DFT results

Crystal; Symmetry; System; Method; Result
RbBrF6; R-3m; +1.5% biaxial strain in the (10-10) plane; r2SCAN; "energy relative to the unstrained cell 0.835 meV/atom; mean in-plane stress, positive in tension 0.513 GPa"
Sn3Ge2SiN8; R3m; -; LDA; hole mass (harmonic mean over directions) 0.666 m_e
MgCd3Se2Te2; Amm2; -; HSE06; formation energy -0.80 eV per atom
MoW3N2; Pmm2; -; PBEsol; calculated band gap 0.00 eV